DFT results

surface obtained by adding 27.3 H atoms per nm² to bare Cu(111), recoil ejection of H from the surface, outermost H atom with 3 H-Cu bonds to the surface, recoil along the outward surface normal, 0.66 nm² cell, 0 K by r²SCAN molecular dynamics (remark: not checked against measurements; may be off, as the trajectory didn't conserve energy well) -> estimated asymptotic outward kinetic energy of H for an initial recoil energy of 2.684 eV 0.03 eV
a-GaZnO (Ga:Zn = 2:1), Zn atom (bonded to 4 O; 3.58 Å from the defect) at an O vacancy (charge +2; the missing O was bonded to 3 Ga; nearest metals Ga at 2.5 Å, Ga at 3.3 Å, Zn at 3.3 Å, Zn at 3.4 Å and Ga at 3.5 Å) by LAK on r²SCAN geometries (remark: such values missed their lab check; a learned potential made the glass; includes a lasting rearrangement of the glass) -> QCC C_Q for Zn-67 -22.0 MHz
NH$_{2}$O⁻ attack on Si(SiH$_{3}$)$_{2}$(OH)-H (a cluster representing silicon) with Si–H cleavage in water, 1 M etchant, 3 more waters treated explicitly, associative channel by ωB97M-V/SMD//B3LYP-D4 (remark: this method missed its lab check) -> ΔE$_{el}$(separated reactants → reactant complex) -82.9 kJ/mol, ΔE$_{elec}$ of TS1 (Si–O formation, H transfer) vs. separated reactants -58.6 kJ/mol, electronic energy of INT (adduct) relative to infinitely separated reactants -77.8 kJ/mol, electronic energy of the second transition state relative to the separated reactants (Si-H breaks and 2 H transfers) -18.0 kJ/mol, ΔE$_{el}$(separated reactants → product complex) -122.8 kJ/mol
intermediate in the aqueous cleavage of the Si-O bond of Si(CH3)2-O in the ring Si(CH3)2O(SiH2O) (a cluster model of a low-k organosilicate) by F⁻, 3 further explicit waters, etchant at 1 mol/L, associative path; at this point: adduct by B3LYP-D4/C-PCM -> length of the Si–O bond to the leaving group 1.956 Å, new Si–F bond length 1.787 Å, angle between the newly formed bond and the leaving-group bond 168 deg
aqueous Si-Si bond cleavage of SiH(OH)-Si by HF$_{2}$⁻ plus NH$_{4}$⁺, ten-atom silicon cage capped with H, edge site, as on the (100) face (cluster model), 3 more waters included explicitly, 1 mol dm⁻³ etchant with its components already associated, proceeds associatively by ωB97M-V/SMD//B3LYP-D4 (remark: this method missed its lab check) -> free energy of the pre-reaction complex with respect to the isolated reactants at 25 °C 20.6 kJ/mol, first transition-state Gibbs energy referenced to infinitely separated reactants (silicon–fluorine bond formation and 2 hydrogen transfers, 25 °C) 51.1 kJ/mol, ΔG(INT1, adduct) at 25 °C relative to separated reactants 40.6 kJ/mol, relative Gibbs energy of TS2 (Si-Si cleavage, 25 °C, separated reactants = 0) 61.6 kJ/mol, G$_{rel}$ of intermediate 2 after bond scission and attachment of a new group to the center (25 °C, reference: separated reactants) 48.1 kJ/mol, ΔG(TS3, 2 H transfers) vs. separated reactants at 25 °C 55.4 kJ/mol
a shorted capacitor of polar (Pca21) Hf0.5Zr0.5O2 (001) between O-ended RuO2(100) electrodes, 8 cation planes thick, ordered alloy, rutile RuO2 strained to fit the film, abrupt single-domain model, polarization counted from cubic fluorite, with 1 O removed for each outermost cation at its top interface, polarized toward the top interface, planes counted from the interface that the polarization points away from by r²SCAN+rVV10 (remark: not checked against measurements; an electrode reconstructed) -> g(E$_{F}$) for cation layer 1 0.054 per eV per cation, g(E$_{F}$) for cation layer 2 0.0035 per eV per cation, g(E$_{F}$) for cation layer 3 0.00041 per eV per cation, g(E$_{F}$) for cation layer 4 2.9e-05 per eV per cation, g(E$_{F}$) for cation layer 5 1.5e-05 per eV per cation, g(E$_{F}$) for cation layer 6 0.00017 per eV per cation
non-crystalline HfO$_{2}$ on top of a single WS$_{2}$ monolayer, Hf atom (bonded to 7 O at 2.01 to 2.39 Å; 2.9 Å from the defect's centre; 2.5 Å into the amorphous HfO2 from the interface) at interstitial H (charge +1; 0.5 Å into the amorphous HfO2 from the interface) in a stack by PBEsol ΔSCF on HSE06+D3(BJ) geometries (remark: atoms' shifts narrowly missed their lab check; one small model of the interface; the frozen core made Hf's shifts 21% too large in test molecules) -> Hf 4f core-level shift with respect to the mean binding energy in the interior of a-HfO$_{2}$ without the defect 0.40 eV, Hf 4f core-level shift in the initial-state approximation, relative to the average for atoms inside the amorphous HfO$_{2}$ in the absence of the defect 0.37 eV, total minus initial-state Hf 4f BE shift, both measured from the mean line inside the amorphous HfO$_{2}$ with the defect absent 0.03 eV
fluorinated ($\bar{1}$11) surface of monoclinic HfO$_{2}$ with 18.3 F atoms per nm², surface Hf atom (bonded to 3 O and 4 F, and to F of the adsorbate; 2.1 Å below the adsorbate-free surface's top heavy atom) beside intact adsorbed XeF2, 0.76 nm⁻² coverage by r²SCAN on r²SCAN+rVV10 geometries (remark: the surface is metastable, as it has a lower form; a bond of the surface opens) -> Q$_{Bader}$ of Hf (ground state) 2.74 e, final-state partial charge on Hf from Bader analysis, including the charge of the core hole 2.93 e
near-interface V_O, SiO$_{2}$ on Si-strained Si$_{0.5}$Ge$_{0.5}$(001), 2.0 Å into the amorphous SiO2 from interface 1, total charge +1, reaction: among the atoms of Si-H-Si, a step that breaks Si-H and forms Si-Si and O-H by DFT-r2SCAN (remark: one path at one site in one model; a more direct path may be much lower; the products have a lower arrangement; only H's modes are counted; not checked against measurements) -> ZPE(TS) − ZPE(initial state), H isotope -0.077 eV, zero-point correction to the forward migration or reaction barrier for ²H -0.054 eV, zero-point energy correction to the reverse barrier for hydrogen -0.171 eV, ZPE correction to the reverse activation energy (D) -0.121 eV, ZPE(final state) − ZPE(initial state), H isotope 0.095 eV, zero-point energy correction to the reaction energy, with deuterium 0.067 eV
the reaction CHC* → CH* + C* on Al/Ru-terminated RuAl(110) by harmonic transition-state theory on optB88-vdW//rev-vdW-DF2 (remark: the same calculation in rev-vdW-DF2 missed its lab check on barriers) -> log10 of the forward rate constant in s⁻¹ at 200 °C 0.7, log10 of the forward rate constant in s⁻¹ at 300 °C 2.8, log10 of the forward rate constant in s⁻¹ at 400 °C 4.4, log10 of the backward rate constant in site⁻¹ s⁻¹ at 300 °C and unit coverages -1.4
clean wurtzite ZnO(10$\bar{1}$0) slab, ordered monolayer of the carboxylic acid C13H10O2 (R-COOH → RCOO* + H*, R = biphenyl-4-yl, H* on a surface anion), areal density 2.39 nm⁻², 2-molecule supercell by rev-vdW-DF2 (remark: this kind of calculation missed its lab check) -> SAM thickness (uncoated surface's top atom to molecules' top atom, H atoms excluded) 6.7 Å
amorphous mixed oxide of indium, gallium and zinc in the atomic proportions 3:2:1, O atom (bonded to 1 In and 2 Ga at 1.84 to 2.12 Å), pristine structure from quench run 7 by HSE06 on r²SCAN geometries (remark: such values missed their lab check; a learned potential made the glass) -> ¹⁷O C_Q 4.71 MHz
m-ZrO$_{2}$, Al at the Zr position neighboring Cl at the O position, charge -1, spin 1/2, on the O site with 3 Zr at a mean 2.09 Å, about C1 symmetry, nucleus: Zr with 7 O at 2.05 to 2.30 Å, 3.29 Å from the atom with the most spin by r²SCAN on HSE06 geometries (remark: hardly checked against measurements for such a metal; the orbital term is left out, and may be large; the isotropic part lacks core polarization; in a test radical the isotropic part was over 25% off the all-electron value) -> axial hyperfine parameter b of ⁹¹Zr (defined by A∥ = a + 2b) -1.13 MHz
a-InGaO (In:Ga = 2:1), O atom (bonded to 3 In and 1 Ga; 3.09 Å from the defect) at an O vacancy (charge 0; the missing O was bonded to 2 In and 1 Ga; nearest metals In at 1.6 Å, Ga at 1.7 Å, In at 2.6 Å, In at 3.3 Å and In at 3.6 Å) by DFT-r2SCAN (remark: not checked against measurements; a learned potential made the glass; with the core hole its sign may differ) -> O 1s XPS binding energy shift (initial-state approximation) referenced to the mean of all O sites in the defect-free film 0.04 eV, initial-state chemical shift of the O 1s XPS binding energy from the same atom's defect-free value -0.09 eV
a shorted capacitor of polar (Pca21) ZrO2 (001) between Mo(110) electrodes, 8 cation planes thick, bcc Mo strained to fit the film, abrupt single-domain model, polarization counted from cubic fluorite, with 1/2 O removed and 1/2 N added for each outermost cation at its top interface, polarized toward the top interface, at the interface that the polarization points toward by r²SCAN+rVV10 (remark: not checked against measurements; the film reconstructed here) -> areal density of contacts between zirconium in the film and molybdenum in the electrode 27.5 per nm², minimum distance between Zr in the film and Mo in the electrode 2.77 Å, average Zr(film)–Mo(electrode) bond length 3.22 Å
wurtzite GaN, Cd at the Ga position neighboring Mg at the Ga position, charge -1, spin 1/2, about Cs symmetry, nucleus: Ga with 4 N at 1.93 to 1.96 Å, 5.12 Å from the atom with the most spin, mean of 2 alike by r²SCAN on HSE06 geometries (remark: the isotropic part lacks core polarization; in a test radical the isotropic part was over 25% off the all-electron value) -> A$_{iso}$(⁶⁹Ga) -14.2 MHz, ⁶⁹Ga anisotropic hyperfine parameter b (A∥ = a + 2b) 2.05 MHz
isolated Sn adatom on Re(0001) by r²SCAN+rVV10 -> shortest distance to an Re atom at the most stable adsorption site 2.78 Å, Δz from the clean surface's topmost atom, at the most stable binding site 2.30 Å, Bader charge at the preferred adsorption site 0.29 e, absolute Hirshfeld spin moment of the adatom at its most stable site 0.00 μB, E$_{hcp}$ − E$_{fcc}$ 0.134 eV
a-InGaZnO$_{4}$ at a low density of 4.75 g/cm³, Zn atom (bonded to 3 O; 3.97 Å from the defect) at an O vacancy with one H 4.1 Å away (charge +1; as H on metal; the missing O was bonded to 2 Ga and 1 Zn; the metals nearest to the vacant site are Zn at 2.0 Å, Ga at 2.5 Å, Ga at 3.3 Å, In at 3.6 Å and In at 3.7 Å) by DFT-r2SCAN (remark: such values missed their lab check; a learned potential made the glass; includes a lasting rearrangement of the glass) -> QCC C_Q for Zn-67 49.3 MHz, quadrupolar asymmetry 0.30
a-GaZnO (Ga:Zn = 1:1), Ga atom (bonded to 4 O; 3.62 Å from the defect) at an O vacancy with one H 2.2 Å away (charge -1; as H on metal; the missing O was bonded to 1 Ga and 3 Zn; the metals nearest to the vacant site are Zn at 1.5 Å, Zn at 1.9 Å, Zn at 2.1 Å, Ga at 2.3 Å and Ga at 3.4 Å) by DFT-r2SCAN (remark: such values missed their lab check; a learned potential made the glass; the structure isn't a minimum in HSE06; metals trap two of the electrons) -> C_Q(⁷¹Ga) 10.2 MHz, quadrupolar asymmetry 0.54
distorted, bare (100) slab of cubic TaN, C atom (bonded to 3 H and N; one of 3 alike) of intact adsorbed NMe3, 0.65 nm⁻² coverage by r²SCAN+rVV10 (remark: the thin slab distorts; the surface is metastable, as it has a lower form) -> d$_{min}$(C–H) 1.09 Å, maximum bond distance r$_{max}$(C–H) 1.10 Å, bond length d(C-N) 1.48 Å, height along the surface normal, measured from the adsorbate-free slab's topmost heavy atom 2.4 Å
TeO$_{2}$ (amorphous), reaction Te-O + NH3 → Te-NH2 + H-O of one molecule with one Te-O bond, for one 2.12 Å Te–O bond selected for low product energy, attacked Te coordinated by 4 O, leaving O by 2 Te, Te–O–Te angle 141° by r²SCAN+rVV10 (remark: this method missed its lab check on reaction energies; a learned potential made the glass; other bonds change too) -> energy of the product minus that of the free molecule plus the empty glass -0.10 eV
O vacancy with added SH near the a-Al$_{2}$O$_{3}$/a-InGaZnO$_{4}$ interface, a-Al$_{2}$O$_{3}$ side of interface 1, d = 0.6 Å by TASK (remark: one site in one model; one charge is only metastable; the glass itself may hold the carrier; the passivant doesn't stay bonded at the defect; the defect moves or rebonds away from this site; includes a wider rearrangement of the stack; its depth differs with its charge; the same calculation in HSE06 missed its lab check) -> ε(+5/+3) − E$_{VBM}$, a-InGaZnO$_{4}$ 0.26 eV
Pd at the Σ5 (001) twist boundary in body-centred cubic Mo, Mo substitutional site, 1.7 Å off the boundary plane, 1 solute/0.99 nm² by DFT-r2SCAN (remark: this method missed its lab check) -> impurity segregation energy with respect to the substitutional position in bulk Mo (negative = attractive) -1.06 eV
free-standing Hf$_{0.5}$Zr$_{0.5}$O$_{2}$ slab (parent phase: monoclinic P21/c, orientation: (111), cation layers: 6), Hf and Zr in alternate planes, bare, doped with 1 La for Hf and 1 interstitial H per 49 Å² cell, dopants in the outermost cation layer by PBEsol on r²SCAN+rVV10 geometries (remark: not checked against measurements) -> dopant solution energy (H$_{2}$O and hexagonal La$_{2}$O$_{3}$ consumed, monoclinic HfO$_{2}$ formed) -1.755 eV per La, doping-induced change in the vacuum level difference (dopant-side surface minus opposite surface) -0.96 eV